First-principles data

When Sr₂MgAu₄Zn₃ (space group P4̄m2) is calculated with r²SCAN, the minimum gold–zinc bond distance d_min is 2.57 angstrom, the minimum magnesium–gold bond distance d_min is 2.70 angstrom and the minimum strontium–gold bond distance d_min is 3.39 angstrom.

We ran r²SCAN on InAl₄S₇ (space group Pmn2₁) and found that its occupation n_5s per In atom is 1.3, its DOS-weighted average of E − E_VBM over occupied In 5s states is -3.79 eV, its occupation n_5p per In atom is 1.2, its occupation n_3p per Al atom is 1.6, its occupation n_3p per S atom is 4.7 and its DOS-weighted average of E − E_VBM over occupied S 3p states is -2.77 eV.